evGW0@r2SCAN gives Ge2Sn3S4Se6 [P3m1] a calculated lowest direct band-gap energy E_dir of 1.225 eV.
WC predicts that CsScC2S6 [R-3] has a calculated lowest direct band-gap energy E_dir of 1.161 eV.
Measurements on unstrained BeO (wurtzite, P63mc) find a band gap of 10.63 eV (77 K, direct). LDA gives BeO [P42/mnm] (+0.5% uniaxial strain along [001]) a calculated lowest direct band-gap energy E_dir of 7.191 eV.
GGA-PBEsol predicts that BeZn2Te3 [Imm2] has a calculated lowest direct band-gap energy E_dir of 1.879 eV.
MVS predicts that In3AlPAs3 [R3m] (under uniaxial strain of -3% in the [1-100] direction) has a calculated lowest direct band-gap energy E_dir of 1.640 eV.
GGA-PBEsol predicts that Ti2Ge3C5 [R3m] has a calculated lowest direct band-gap energy E_dir of 1.387 eV.
rSCAN gives LiHf2N3 [P-3m1] a calculated lowest direct band-gap energy E_dir of 3.090 eV.
HSE gives Cd2Zn2S3Se [Pm] (with the lattice vectors of Mg2Zn2S3Se) a calculated lowest direct band-gap energy E_dir of 2.577 eV.
HSE gives PbTi2SnO6 [Amm2] ((001) in-plane biaxial strain of +2.4%) a calculated lowest direct band-gap energy E_dir of 2.297 eV.
GW (G0W0 from PBEsol) gives TiSiC2 [P-4m2] (under uniaxial strain of -2% in the [001] direction) a calculated lowest direct band-gap energy E_dir of 0.859 eV.
M11 gives BaAu2GeTe4 [I222] a calculated lowest direct band-gap energy E_dir of 4.417 eV.
PBEsol+D3(BJ) gives AgPbBr3 [Pm] (+2.4% biaxial strain parallel to (001), zero out-of-plane strain) a calculated lowest direct band-gap energy E_dir of 2.120 eV.
M05 gives ordered Mg0.6Zn0.4Se [I-4m2] a calculated lowest direct band-gap energy E_dir of 4.151 eV.
Experimentally, In0.8Ga0.2As (alloy, F-43m) has a band gap of 0.51 eV (film, 300 K, direct, epitaxial single crystal on (100) GaAs, n = 1e17 to 1e18 cm-3, electroreflectance). r2SCAN+SOC predicts that ordered In0.8Ga0.2As [I-4] (remark: doubtful: the gap is so narrow that the bands may be crossed or inverted) has a calculated lowest direct band-gap energy E_dir of 0.114 eV.
HSE12 predicts that Hf2N2Se [Immm] has a calculated lowest direct band-gap energy E_dir of 3.235 eV.
DD-r2SCANH predicts that Ga2AlPAs2 [I-4m2] has a calculated lowest direct band-gap energy E_dir of 2.249 eV.